Simulation summary

Formula  System  Theory  Remark  Result
the aqueous cleavage of the Si-O bond of Si(OH)3-OH by acetic acid  3 further explicit waters, etchant at 1 mol/L, an alternative to the lowest path found, associative path  r²SCAN-D4/SMD//B3LYP-D4  this method missed its lab check  Gibbs energy barrier at 25 °C (largest rise from the reactants or any minimum reached first) 60.7 kJ/mol
the aqueous oxidation of the Ge-Ge bond of GeH(SiH3)2-GeH3 (a cluster model of SiGe) by HO2⁻  3 further explicit waters, etchant at 1 mol/L, multistep oxidation  ωB97M-V/C-PCM//B3LYP-D4  this method missed its lab check; ωB97M-V's barriers for Ge and SiGe are far above those from measured etch rates  Gibbs energy barrier at 25 °C (largest rise from the reactants or any minimum reached first) 115.7 kJ/mol; log10 of the Eyring rate per bond in s⁻¹ (25 °C, 1 mol/L of etchant) -7.5
HF-assisted hydrolysis of the Ge–Si bond in the SiGe cluster model GeH2(SiH3)-SiH3 in aqueous solution  3 extra explicit H2O, [etchant] = 1 M, direct route, no adduct  r²SCAN-D4/SMD//B3LYP-D4  this method missed its lab check; ωB97M-V's barriers for Ge and SiGe are far above those from measured etch rates  Gibbs energy barrier at 25 °C (largest rise from the reactants or any minimum reached first) 177.2 kJ/mol; log10 of the Eyring rate per bond in s⁻¹ (25 °C, 1 mol/L of etchant) -18.3
the aqueous cleavage of the Si-N bond of Si(CH3)(NH2)2-NHSiH3 (a cluster model of SiCN) by HF with H3O⁺  3 further explicit waters, etchant at 1 mol/L, its parts already together, associative path  LC-ωPBE-D3(BJ)/SMD//B3LYP-D4  this method missed its lab check; probably overstates the barrier, as another protonated group would leave first; another path, with a much lower barrier, may be taken instead; ωB97M-V's Si-N barriers are far below those from measured etch rates  Gibbs energy barrier at 25 °C (largest rise from the reactants or any minimum reached first) 49.0 kJ/mol; log10 of the Eyring rate per bond in s⁻¹ (25 °C, 1 mol/L of preassociated etchant) 4.2
aqueous-phase scission of the Si-C linkage by HF2⁻ in the Si(CH3)2(OH)-CH3 cluster representing an organosilicate low-κ dielectric  3 extra explicit H2O, [etchant] = 1 M, direct route, no adduct  PBE0-D3(BJ)/SMD//B3LYP-D4  this method missed its lab check; B3LYP-D4 and ωB97M-V disagree, so the saddle may be misplaced  Gibbs energy barrier at 25 °C (largest rise from the reactants or any minimum reached first) 170.0 kJ/mol; log10 of the Eyring rate per bond in s⁻¹ (25 °C, 1 mol/L of etchant) -17.0
aqueous oxidation of the Si-Si bond of SiH2(OH)-SiH2CH3 (a cluster model of carbon-doped silicon) by H2O2  explicit solvation by 3 further H2O, 1 mol/L etchant, a pathway other than the lowest identified, oxidation proceeding in one step  r²SCAN-D4/SMD//B3LYP-D4  this method missed its lab check  Gibbs energy barrier at 25 °C (largest rise from the reactants or any minimum reached first) 65.9 kJ/mol
aqueous reaction in which H2O2 oxidizes SiH3-H at its Si–H bond  +3 explicit H2O, 1 M etchant, 1-step oxidation  r²SCAN-D4/SMD//B3LYP-D4  this method missed its lab check  Gibbs energy barrier at 25 °C (largest rise from the reactants or any minimum reached first) 99.3 kJ/mol; log10 of the Eyring rate per bond in s⁻¹ (25 °C, 1 mol/L of etchant) -4.6
rupture of the Si–N linkage upon OH⁻ attack on Si(NH2)3–NHSi(NH2)3 (a molecular model of silicon nitride) in aqueous media  associative pathway, 3 additional explicit waters, etchant concentration 1 mol/L  PBE0-D3(BJ)/SMD//B3LYP-D4  this method missed its lab check; ωB97M-V's Si-N barriers are far below those from measured etch rates  Gibbs energy barrier at 25 °C (largest rise from the reactants or any minimum reached first) 71.7 kJ/mol; log10 of the Eyring rate per bond in s⁻¹ (25 °C, 1 mol/L of etchant) 0.2
H3O⁺-assisted cleavage of the Si–N bond of Si(NH2)3-NH2 (a Si3N4 model cluster) by HF in water  explicit solvation by 3 extra waters, 1 molar etchant in preassociated form, associative channel  DLPNO-CCSD(T)/CBS//B3LYP-D4 plus ωB97M-V/SMD solvation  this method missed its lab check; ωB97M-V's Si-N barriers are far below those from measured etch rates  Gibbs energy barrier at 25 °C (largest rise from the reactants or any minimum reached first) 30.3 kJ/mol; log10 of the Eyring rate per bond in s⁻¹ (25 °C, 1 mol/L of preassociated etchant) 7.5
wet-etch reaction in which aqueous HF2⁻ breaks the Ge-Ge bond of germanium modeled as a GeH(GeH3)(OH)-GeH3 cluster  3 extra explicit H2O, [etchant] = 1 M, direct route, no adduct  r²SCAN-D4/SMD//B3LYP-D4  this method missed its lab check; ωB97M-V's barriers for Ge and SiGe are far above those from measured etch rates  Gibbs energy barrier at 25 °C (largest rise from the reactants or any minimum reached first) 111.8 kJ/mol; log10 of the Eyring rate per bond in s⁻¹ (25 °C, 1 mol/L of etchant) -6.8
wet-etch step in which aqueous OH⁻ cleaves Ge(OH)3-H at the Ge-H bond  extra explicit waters: 3, etchant: 1 M, mechanism: associative, path: alternative to the lowest found  ωB97M-V/SMD//B3LYP-D4  this method missed its lab check; ωB97M-V's barriers for Ge and SiGe are far above those from measured etch rates  Gibbs energy barrier at 25 °C (largest rise from the reactants or any minimum reached first) 110.1 kJ/mol
etch reaction of Si(SiH3)(OH)2-SiH3 with NH4⁺/F⁻ (silicon cluster model, Si-Si bond breaking, aqueous)  1 M pre-complexed etchant, +3 explicit H2O, associative route, alternative to the lowest route found  ωB97M-V/SMD//B3LYP-D4  this method missed its lab check  Gibbs energy barrier at 25 °C (largest rise from the reactants or any minimum reached first) 43.9 kJ/mol